Compound, System, Method, Remark, Passivation reaction energy (negative if exothermic) exchanging atoms with orthorhombic S8 and H2 molecules (Fermi level at mid-gap of Si) [eV], "Passivation energy with H2S, releasing 1/2 H2 (negative if exothermic, Fermi level at Si midgap) [eV]"
Si dangling bond (backed by two Si and one O) with added SH near the interface of La-doped HfO2/SiO2 on Si(001), "0.4 Å from the bottom SiO2/Si(001) interface (interface 4), on the Si side", DFT-HSE06, "one site in one model; the site was built around H, so may be tight; a lower structure may be missing; its depth differs with its charge; not checked against measurements", -2.11, -1.68
Si dangling bond (backed by three O) with added SH near the interface of SiO2 on Si(110), "z = 4.3 Å into amorphous SiO2, with z = 0 at interface 2", HISS, "one site in one model; the site was built around H, so may be tight; a lower structure may be missing; not checked against measurements", -2.12, -1.63